BiGeSe₂Y₄ (P2/m), Pb(Bi), 1 in 4
functional: r2SCAN meta-GGA
mean density of states in a window of roughly ±0.4 eV centred on EF: 0.241 states/eV per atom

Al₄CoRu₃ (Fmmm)
functional: BEEF-vdW
mean density of states in a window of roughly ±0.4 eV centred on EF: 0.733 states/eV per atom

AgCu₂Ga₂ (P4/mbm)
functional: HISS
mean density of states in a window of roughly ±0.4 eV centred on EF: 0.152 states/eV per atom

AlPt₃Si₄Y₂ (P4̄m2), neutral Nᵢ, 30-atom cell
functional: r2SCAN-L
mean density of states in a window of roughly ±0.4 eV centred on EF: 0.311 states/eV per atom

Ag₅Pd₄ (I4/mmm), Mg(Ag) (next to 6 Ag and 6 Pd), 1 in 15
functional: r2SCAN+SOC
remark: doubtful
mean density of states in a window of roughly ±0.4 eV centred on EF: 0.393 states/eV per atom

Ge₂PtTi₆ (P6̄2m)
functional: LAK
mean density of states in a window of roughly ±0.4 eV centred on EF: 0.876 states/eV per atom

Ni3InSnS2 (R-3m)
functional: r2SCAN+SOC
mean density of states in a window of roughly ±0.4 eV centred on EF: 0.440 states/eV per atom

NiCu7Zn4 (P-1), neutral Zn vacancy (site 2 of 2), 24-atom cell
functional: BEEF-vdW
mean density of states in a window of roughly ±0.4 eV centred on EF: 0.346 states/eV per atom

Ba₆PtSb₂ (P31m)
functional: DFT (PBEsol)
mean density of states in a window of roughly ±0.4 eV centred on EF: 0.943 states/eV per atom

La₆Pd₁₂PtZn₄ (Im3̄m), far pair
functional: HISS
mean density of states in a window of roughly ±0.4 eV centred on EF: 0.316 states/eV per atom

Y8P3S4 (C2/m), neutral P vacancy (site 1 of 2), 30-atom cell
functional: BEEF-vdW
mean density of states in a window of roughly ±0.4 eV centred on EF: 0.436 states/eV per atom

Co₄Ni (I4/m)
functional: HSE06 hybrid DFT
remark: doubtful: the cell isn't fully relaxed
mean density of states in a window of roughly ±0.4 eV centred on EF: 0.400 states/eV per atom
spin polarization near EF: -48.67 %
max. atomic spin moment ms: 2.071 Bohr magnetons